[PW6B95-D3(BJ)//ωB97X-D3(BJ)] gas-phase oxygen transfer NbHCp2 + N2O → NbH(O)Cp2 + N2 (remark: the same calculation in ωB97M-V missed its lab check on transition metals' reaction enthalpies): enthalpy change from reactants to products at 298 K = -401.0 kJ/mol
[ωB97M-V//ωB97X-D3(BJ)] the gas-phase abstraction AlH(CH3)2 + F → Al(CH3)2 + HF: enthalpy change from reactants to products at 298 K = -197.1 kJ/mol, Gibbs free energy of reaction at 100 °C and 1 bar = -200.5 kJ/mol, Gibbs free energy of reaction at 200 °C and 1 bar = -201.5 kJ/mol, Gibbs free energy of reaction at 300 °C and 1 bar = -202.3 kJ/mol, Gibbs free energy of reaction at 400 °C and 1 bar = -203.1 kJ/mol
[r2SCAN-D4//ωB97X-D3(BJ)] gas-phase abstraction by O from Ir(N,N'-dimethylacetamidinate)(CO)2, giving Ir(CH3NC(CH3)NCH2)(CO)2 + OH, Me-amd: N,N'-dimethylacetamidinate (remark: the same calculation in ωB97M-V missed its lab check on transition metals' reaction enthalpies): enthalpy change from reactants to products at 298 K = -88.1 kJ/mol
[CCSD(T)//ωB97X-D3(BJ) (ωB97X-V for some structures)] Ru(C6H6) + HBr → RuH(C6H6)Br (gas phase, oxidative addition) (remark: the same calculation in ωB97M-V missed its lab check on transition metals' reaction enthalpies): enthalpy change from reactants to products at 298 K = -262.6 kJ/mol
[PW6B95-D3(BJ)//ωB97X-D3(BJ)] protonolysis reaction WBr4F(g) + HF(g) → WBr3F2(g) + HBr(g) (remark: the same calculation in ωB97M-V missed its lab check on transition metals' reaction enthalpies; strong spin-orbit coupling is left out): enthalpy change from reactants to products at 298 K = -8.3 kJ/mol
[PBE0-D3(BJ)//ωB97X-D3(BJ)] CoH(PF3)3 + CH3CH2I → CoH(C2H5)I(PF3)3 (gas phase, oxidative addition) (remark: the same calculation in ωB97M-V missed its lab check on transition metals' reaction enthalpies; a species has a lower, rearranged form; the path may end in a higher isomer of the product; a species is a high-lying singlet, not what would really form): enthalpy change from reactants to products at 298 K = -112.8 kJ/mol
[CCSD(T)//ωB97X-D3(BJ)] gas-phase ligand-exchange reaction InCl3 + SiH(CH3)3 → InHCl2 + SiCl(CH3)3 (remark: not checked against measurements): enthalpy change from reactants to products at 298 K = -21.1 kJ/mol
[PW6B95-D3(BJ)//ωB97X-D3(BJ)] exchange reaction ZrF4(g) + Al(N(CH3)2)3(g) → Zr(N(CH3)2)F3(g) + Al(N(CH3)2)2F(g) (remark: not checked against measurements): enthalpy change from reactants to products at 298 K = -5.1 kJ/mol
[r2SCAN-D4//ωB97X-D3(BJ)] the gas-phase protolysis VCl4 + HN(CH3)2 → V(N(CH3)2)Cl3 + HCl (remark: the same calculation in ωB97M-V missed its lab check on transition metals' reaction enthalpies): enthalpy change from reactants to products at 298 K = -12.8 kJ/mol
[CCSD(T)//ωB97X-D3(BJ)] the gas-phase ligand exchange RuOF4 + Al(CH3)2Cl → RuOClF3 + Al(CH3)2F (remark: not checked against measurements): enthalpy change from reactants to products at 298 K = -71.1 kJ/mol
[PBE0-D3(BJ)//ωB97X-D3(BJ)] protonolysis reaction BBr(OH)2(g) + H2O(g) → B(OH)3(g) + HBr(g): enthalpy change from reactants to products at 298 K = -47.9 kJ/mol
[r2SCAN-D4//ωB97X-D3(BJ)] gas-phase protolysis Nb(N(CH3)2)5 + CH3CH(CH3)OH → Nb(CH3CH(CH3)O)(N(CH3)2)4 + HN(CH3)2 (remark: the same calculation in ωB97M-V missed its lab check on transition metals' reaction enthalpies): enthalpy change from reactants to products at 298 K = -60.8 kJ/mol